{"compound": "CH₃CH₂CH₂* → CH₃CHCH₂* + H* on Al/Rh-terminated RhAl(110)", "method": "harmonic transition-state theory on r2SCAN+rVV10//rev-vdW-DF2", "remark": "the same calculation in rev-vdW-DF2 missed its lab check on barriers", "decadic logarithm of the forward rate coefficient in s⁻¹ at 200 °C": 8.7, "decadic logarithm of the forward rate coefficient in s⁻¹ at 300 °C": 9.4, "decadic logarithm of the forward rate coefficient in s⁻¹ at 400 °C": 9.9, "base-10 logarithm of the per-site reverse rate constant in s⁻¹ at 300 °C and unit coverages": 3.9}
{"compound": "MoO₂I₂* + H* → MoO₂I* + HI* on Mo(110) (10.7 H/nm² precoverage)", "system": "A = 1.12 nm²", "method": "harmonic transition-state theory on optB88-vdW//rev-vdW-DF2", "remark": "the same calculation in rev-vdW-DF2 missed its lab check on clean surfaces' barriers; it may split as it lands; only an estimate, as no saddle converged; may be too fast, as any rise to the separated fragments isn't counted", "log10(k_f/s⁻¹) at 200 °C, per site at unit coverages": -11.5, "log10(k_f/s⁻¹) at 300 °C, per site at unit coverages": -7.1, "log10(k_f/s⁻¹) at 400 °C, per site at unit coverages": -4.0}
{"compound": "surface reaction cyclo[CCHCHCHCHCH](ads) → cyclo[CCCHCHCHCH](ads) + H(ads) on Rh(111)", "method": "harmonic transition-state theory on RPBE//rev-vdW-DF2", "decadic logarithm of the forward rate coefficient in s⁻¹ at 200 °C": 9.0, "decadic logarithm of the forward rate coefficient in s⁻¹ at 300 °C": 9.9, "decadic logarithm of the forward rate coefficient in s⁻¹ at 400 °C": 10.6, "base-10 logarithm of the per-site reverse rate constant in s⁻¹ at 300 °C and unit coverages": 7.0}
{"compound": "NH(ads) → H(ads) + N(ads) on Ru(0001) at 5.9 nm⁻² NH precoverage", "system": "A = 1.02 nm²", "method": "harmonic transition-state theory on RPBE//rev-vdW-DF2", "decadic logarithm of the forward rate coefficient in s⁻¹ at 200 °C": 0.6, "decadic logarithm of the forward rate coefficient in s⁻¹ at 300 °C": 2.8, "decadic logarithm of the forward rate coefficient in s⁻¹ at 400 °C": 4.4, "base-10 logarithm of the per-site reverse rate constant in s⁻¹ at 300 °C and unit coverages": 0.9}
{"compound": "CCHCHCCC* → CCHCHC* + C2* on Al/Ir-terminated IrAl(110)", "method": "harmonic transition-state theory on optB88-vdW//rev-vdW-DF2", "remark": "the same calculation in rev-vdW-DF2 missed its lab check on barriers", "decadic logarithm of the forward rate coefficient in s⁻¹ at 200 °C": -5.8, "decadic logarithm of the forward rate coefficient in s⁻¹ at 300 °C": -2.5, "decadic logarithm of the forward rate coefficient in s⁻¹ at 400 °C": -0.2, "base-10 logarithm of the per-site reverse rate constant in s⁻¹ at 300 °C and unit coverages": -0.5}
{"compound": "splitting of chemisorbed SiH₂ into adsorbed SiH and a hydrogen adatom on Si-terminated NbSi₂(101̄2)", "method": "harmonic transition-state theory on r2SCAN+rVV10//rev-vdW-DF2", "remark": "the same calculation in rev-vdW-DF2 missed its lab check on barriers", "decadic logarithm of the forward rate coefficient in s⁻¹ at 200 °C": 13.0, "decadic logarithm of the forward rate coefficient in s⁻¹ at 300 °C": 13.1, "decadic logarithm of the forward rate coefficient in s⁻¹ at 400 °C": 13.1, "base-10 logarithm of the per-site reverse rate constant in s⁻¹ at 300 °C and unit coverages": 8.9}
{"compound": "the reaction C2H6* → 2 CH3* on Si-terminated CoSi2(111)", "method": "harmonic transition-state theory on RPBE//rev-vdW-DF2", "remark": "only an estimate, as no saddle converged; the reactant is unbound in this method, so this means little", "decadic logarithm of the forward rate coefficient in s⁻¹ at 200 °C": -11.9, "decadic logarithm of the forward rate coefficient in s⁻¹ at 300 °C": -7.6, "decadic logarithm of the forward rate coefficient in s⁻¹ at 400 °C": -4.6}
{"compound": "AlClI* → AlCl* + I* on Al/Sc-terminated Al₃Sc(111)", "method": "harmonic transition-state theory on optB88-vdW//rev-vdW-DF2", "remark": "the same calculation in rev-vdW-DF2 missed its lab check on barriers", "decadic logarithm of the forward rate coefficient in s⁻¹ at 200 °C": 12.0, "decadic logarithm of the forward rate coefficient in s⁻¹ at 300 °C": 12.1, "decadic logarithm of the forward rate coefficient in s⁻¹ at 400 °C": 12.2, "base-10 logarithm of the per-site reverse rate constant in s⁻¹ at 300 °C and unit coverages": 10.3}